Simulation summary

We ran r²SCAN on F on C's site next to Ti on Si's site in 4H-SiC in P63mc (4H polytype, charge -1, C1 symmetry, atom: the defect's F, with 1 Si and 1 Ti as neighbours) and found that its bond angle θ(Si-F-Ti) is 140 degrees.